DFT results

r2SCAN gives Sc$_2$Zr$_3$Fe$_2$ in C2/m (at 300 K) a frequency below which heat is carried (50%) of 70 cm-1 and a frequency below which heat is carried (90%) of 157 cm-1.
r2SCAN gives MgTe$_6$O$_{13}$ in R$\bar{3}$ a strongest infrared line of 586 cm-1, a strongest infrared line's intensity of 2786 km/mol, a total infrared intensity of 19891 km/mol and a highest polar longitudinal frequency of 808 cm-1.
r2SCAN+SOC gives AgBiP$_2$S$_6$ in P$\bar{1}$ (remark: The undoped crystal's own electrons and holes change the coefficient by 10 μV/K or more up to 10¹⁸ per cm³ at 900 K, and the second set's often at heavier doping and lower temperature too. Those values hang on the gap, and on giving electrons and holes the same relaxation time. r2SCAN usually makes a gap too narrow. HSE06 gives these bands a gap of 1.56 eV) a undoped conductivity over relaxation time (600 K) of 0.00023 ×10¹⁸ per Ω m s and a undoped conductivity over relaxation time (900 K) of 0.010 ×10¹⁸ per Ω m s.
r2SCAN predicts that Al$_{17}$O$_{21}$N$_3$ in P1 has a strongest Raman line of 220 cm-1, a strongest Raman line percent of area of 6, a strongest Raman line efficiency of 2.5 ×10⁻⁹ per cm per sr, a total Raman efficiency of 39 ×10⁻⁹ per cm per sr and a mean electronic permittivity of 3.18.
r2SCAN predicts that ZrS$_3$ in P2$_1$/m has a band gap's slope at 300 K (by vibrations at a fixed lattice) of -0.27 meV/K, a band gap's zero point shift (by vibrations at a fixed lattice) of -80 meV and a band gap's shift at 300 K (by vibrations at a fixed lattice) of -126 meV.
r2SCAN predicts that Ca$_2$RuH$_6$ in Fm$\bar{3}$m (remark: without LO-TO splitting) has a top optical phonon of 1859 cm-1.
HSE06+SOC gives Ba$_3$Ge$_2$N$_2$ in P2$_1$/m a undoped Seebeck coefficient (best conducting, 300 K) of -5 μV/K, a undoped Seebeck coefficient (best conducting, 600 K) of -10 μV/K, a undoped Seebeck coefficient (best conducting, 900 K) of -16 μV/K, a undoped Seebeck coefficient (second, 300 K) of -1 μV/K, a undoped Seebeck coefficient (second, 600 K) of -2 μV/K and a undoped Seebeck coefficient (second, 900 K) of -5 μV/K.
r2SCAN predicts that Al$_2$CrS$_4$ in I$\bar{4}$ has a mean on site force constant (Al) of 208 N/m, a mean on site force constant (Cr) of 109 N/m and a mean on site force constant (S) of 153 N/m.